ordered Y2Se0.5S2.5 (C2/m, #12) was studied in DFT-r2SCAN, where its theoretical electronic band gap equals 0.88 eV.
Within DFT-r2SCAN, Y3InO6 (Ia-3, #206) is found to have an ε∞ of 3.87, a frequency of the softest optical mode at the Brillouin-zone center of 105 cm^-1, a highest Γ-point phonon frequency including LO–TO splitting of 612 cm^-1, a lowest polar phonon frequency of 302 cm^-1 and a static birefringence of 0.
Within DFT (LDA), ZrSiTe (P4/nmm, #129) is found to have a heat of formation of -0.89 eV atom⁻¹.
Within r2SCAN+DMFT at 600 K with a fixed double counting, Mn3Fe2Si3 (P6_3/mcm, #193) is found to have a light transmittance τv (metal film, thickness 10 nm, DMFT) of 30 %, a PM-phase bandgap Eg in the DMFT calculation of optical spectra of 0.0 eV, a DMFT optical spectral weight below 0.5 eV relative to band theory of 104 %, a DMFT-calculated linear absorption coefficient for 5000 nm light of 22.9 per μm, a DMFT reflectance at 5000 nm of 81 % and an α_sol (flat surface, DMFT) of 48 %.
Within DFT-r2SCAN, HoNiSn (Pnma) is found to have a volume per atom of 19.9 Å³ per atom.
Within DFT-r2SCAN, Cr3IrN (Pm-3m, #221) is found to have a volume per atom of 11.7 Å³ per atom.
DyO(NO3) (Aem2) was studied in DFT-HSE06, where its heat of formation equals -1.71 eV atom⁻¹.
The (001) facet of LiMg3Ga3 (Cmcm, #63) was studied in DFT-r2SCAN, where its work function Φ equals 3.53 eV.